Computed values

| Compound | Symmetry | Case | Theory | Remark | Result |
|---|---|---|---|---|---|
| SrBa2TeO6 | R-3 | substitutional Ag impurity at the Sr site (Ag_Sr), 1 out of 4 | LDA | - | total spin moment ms of the cell 0.998 μ_B; maximum local spin moment 0.323 μ_B |
| ordered Ga0.75Al0.25P0.5As0.5 | Fmm2 | neutral As vacancy (V_As), 32-atom simulation cell | optB88-vdW | doubtful | total spin moment ms of the cell 0.497 μ_B; maximum local spin moment 0.058 μ_B |
| HgCN2 | P21/c | As substituting for C, 1 in 8 | optB88-vdW | - | total spin moment ms of the cell 1 μ_B; maximum local spin moment 0.258 μ_B |
| AlKC2O6 | R-3 | substitutional N impurity at the O site (N_O), doped with 16.7% nitrogen | PBEsol | - | total spin moment ms of the cell 1 μ_B; maximum local spin moment 0.418 μ_B |
| chalcopyrite ZnSiAs2 | - | substitutional Hf impurity at the Zn site (Hf_Zn), doped with 25% hafnium | LDA | - | total spin moment ms of the cell 0.000 μ_B; maximum local spin moment 0.000 μ_B |
| 24R-SiC | - | substitutional F impurity at the C site (F_C) (site 1 of 8), doped with 4.17% fluorine | WC | doubtful | total spin moment ms of the cell 0.146 μ_B; maximum local spin moment 0.028 μ_B |
| TaK3SeTe3 | R3m | neutral Ta vacancy (V_Ta), 32-atom simulation cell | PBEsol | - | total spin moment ms of the cell 1 μ_B; maximum local spin moment 0.168 μ_B |
| LiNbO3-type MgTiO3 | R3c | Na substituting for Ti, 1 in 8 | r2SCAN | - | total spin moment ms of the cell 3 μ_B; maximum local spin moment 0.681 μ_B |
| IrCa4O6 | R-3c | substitutional Mg impurity at the Ca site (Mg_Ca) (6-fold site), 1 out of 16 | TASK | - | total spin moment ms of the cell 4 μ_B; maximum local spin moment 0.633 μ_B |
| GeSb2Te4 | R3m | substitutional Fe impurity at the Ge site (Fe_Ge), 1 out of 4 | rev-vdW-DF2 | doubtful | total spin moment ms of the cell 3.997 μ_B; maximum local spin moment 3.002 μ_B |
| FrLiWO4 | I-4 | Cd substituting for Li, 1 in 4 | BEEF-vdW | - | total spin moment ms of the cell 1.001 μ_B; maximum local spin moment 0.289 μ_B |
| Ni3PtO6 | R3 | neutral Pt-on-Ni antisite (Pt_Ni) (site 3 of 3), 40-atom simulation cell | HLE16 | - | total spin moment ms of the cell 0.004 μ_B; maximum local spin moment 1.415 μ_B |
| L12 Pt3Cr | Pm-3m | substitutional Sb impurity at the Cr site (Sb_Cr), 1 out of 8 | optB86b-vdW | doubtful | total spin moment ms of the cell 19.8 μ_B |
| Ru2SrO6 | P-31m | substitutional C impurity at the O site (C_O), doped with 5.56% carbon | PBEsol | doubtful: the moment doesn't fit the electron count, so bands are partly filled on this k-mesh | total spin moment ms of the cell 0.730 μ_B; maximum local spin moment 0.222 μ_B |
| VCl2I | Amm2 | Pb substituting for V, 1 in 8 | HISS | - | total spin moment ms of the cell 13 μ_B; maximum local spin moment 1.890 μ_B |
| ZrF4 | I4_1/amd | substitutional Bi impurity at the Zr site (Bi_Zr), 1 out of 8 | LDA | - | total spin moment ms of the cell 1 μ_B; maximum local spin moment 0.238 μ_B |